First-principles data

Within HSE06 on r²SCAN geometries, a Zn atom (bonded to 4 O; 3.58 Å from the defect) at an O vacancy holding two H (charge +2; as one H on metal and a hydroxyl; the missing O was bonded to 2 In and 2 Zn; nearest metals Zn at 1.9 Å, In at 2.4 Å, Zn at 2.7 Å, In at 2.7 Å and Zn at 3.1 Å) in amorphous In-Zn mixed oxide with a molar In-to-Zn ratio of 1:2 (remark: such values missed their lab check; a learned potential made the glass) is found to have a nuclear quadrupole coupling constant C_Q of ⁶⁷Zn of 25.9 MHz.
Within HSE06 on r²SCAN geometries, a Zn atom (bonded to 3 O at 1.86 to 2.02 Å) in amorphous Ga-Zn mixed oxide with a molar Ga-to-Zn ratio of 1:5 (quenched structure 4, no defects) (remark: such values missed their lab check; a learned potential made the glass; the sign means little, as η is near 1) is found to have a nuclear quadrupole coupling constant C_Q of ⁶⁷Zn of -42.7 MHz.
A Zn atom (bonded to 4 O; 3.10 Å from the defect) at interstitial H (charge -1; as H on metal; nearest metals Zn at 1.7 Å, Zn at 1.7 Å, Zn at 2.9 Å, Zn at 3.1 Å and Zn at 3.2 Å) in amorphous In-Zn mixed oxide with a molar In-to-Zn ratio of 1:5 was studied in HSE06 on r²SCAN geometries (remark: such values missed their lab check; a learned potential made the glass; usually not the lowest form at this charge), where its nuclear quadrupole coupling constant C_Q of ⁶⁷Zn equals 22.5 MHz.
A Zn atom (bonded to 4 O; 3.85 Å from the defect) at an O vacancy holding one H (charge -1; as H on metal; the missing O was bonded to 1 Ga and 3 Zn; nearest metals Zn at 1.7 Å, Ga at 1.9 Å, Zn at 1.9 Å, Zn at 2.0 Å and Zn at 3.5 Å) in amorphous Ga-Zn mixed oxide with a molar Ga-to-Zn ratio of 1:2 was studied in r²SCAN (remark: such values missed their lab check; a learned potential made the glass; it may ionize in a larger cell; metals trap two of the electrons, and in HSE06 such forms are almost never as stable as charge +1; the sign means little, as η is near 1), where its nuclear quadrupole coupling constant C_Q of ⁶⁷Zn equals 39.3 MHz and its ηQ equals 0.98.